{"compound": "Li2Mo3Te4", "space_group": "R3, no. 146", "method": "r2SCAN+rVV10", "density [g/cm³]": 6.58, "energy above competing phases [meV/atom]": 54, "cohesive energy [eV/atom]": 4.00}
{"compound": "Hf5As4", "space_group": "I4/m, no. 87", "method": "r²SCAN", "density [g/cm³]": 10.68, "energy above competing phases [meV/atom]": 258, "cohesive energy [eV/atom]": 5.63, "states at Fermi level [per eV per atom]": 0.47}
{"compound": "TiWBe2", "space_group": "Fm-3m, no. 225", "method": "GGA-PBEsol", "density [g/cm³]": 8.68, "energy above competing phases [meV/atom]": 324, "states at Fermi level [per eV per atom]": 0.95}
{"compound": "CaGa2O4", "space_group": "P21/m, no. 11", "method": "r²SCAN", "density [g/cm³]": 5.11, "cohesive energy [eV/atom]": 5.17}
{"compound": "Pb2RuI6", "space_group": "P-31m", "method": "r²SCAN", "density [g/cm³]": 5.63, "cohesive energy [eV/atom]": 2.64}
{"compound": "Re3B4", "space_group": "Cmcm, no. 63", "method": "r²SCAN", "density [g/cm³]": 14.41, "energy above competing phases [meV/atom]": 33, "cohesive energy [eV/atom]": 7.14, "states at Fermi level [per eV per atom]": 0.21}
{"compound": "B23C18N23", "space_group": "P-6m2, no. 187", "method": "r²SCAN", "density [g/cm³]": 2.20, "energy above competing phases [meV/atom]": 4, "cohesive energy [eV/atom]": 7.06, "states at Fermi level [per eV per atom]": 0.00}
{"compound": "TiNi2Cu", "space_group": "I4/mmm, no. 139", "method": "r²SCAN", "density [g/cm³]": 8.07, "energy above competing phases [meV/atom]": 9, "cohesive energy [eV/atom]": 4.81, "states at Fermi level [per eV per atom]": 0.43}
{"compound": "LiNiAlO4", "space_group": "P4122, no. 91", "method": "r2SCAN+U", "density [g/cm³]": 4.15, "energy above competing phases [meV/atom]": -6}
{"compound": "GaSnTaO6", "space_group": "P42nm, no. 102", "method": "LDA", "density [g/cm³]": 7.81}
{"compound": "Li2Ba3", "space_group": "R-3, no. 148", "method": "r²SCAN", "density [g/cm³]": 2.80, "cohesive energy [eV/atom]": 1.82}
{"compound": "Ti6AgAu", "space_group": "Pm-3, no. 200", "method": "r²SCAN", "density [g/cm³]": 7.39, "energy above competing phases [meV/atom]": 31, "states at Fermi level [per eV per atom]": 0.93}
{"compound": "Cd6GeTe8", "space_group": "Imm2, no. 44", "method": "r2SCAN+rVV10", "density [g/cm³]": 5.73, "energy above competing phases [meV/atom]": 56, "cohesive energy [eV/atom]": 2.50}
{"compound": "Nb4O3N", "space_group": "Pm-3n, no. 223", "method": "r²SCAN", "density [g/cm³]": 7.18, "energy above competing phases [meV/atom]": 41, "cohesive energy [eV/atom]": 6.85, "states at Fermi level [per eV per atom]": 0.24}
{"compound": "LaSiTe3", "space_group": "R-3, no. 148", "method": "r2SCAN+rVV10", "density [g/cm³]": 5.08, "energy above competing phases [meV/atom]": 100, "cohesive energy [eV/atom]": 4.23}
{"compound": "WGa2", "space_group": "Cmcm, no. 63", "method": "r²SCAN", "density [g/cm³]": 11.88, "energy above competing phases [meV/atom]": 127, "cohesive energy [eV/atom]": 4.50, "states at Fermi level [per eV per atom]": 0.25}